Simulation summary

| compound | symmetry | experimental value | method | lattice constant a [Å] | lattice constant c [Å] |
|---|---|---|---|---|---|
| ZrGeO4 | I41/a | a = 4.871, c = 10.57 Å (scheelite) | BEEF-vdW | 4.921 | 10.753 |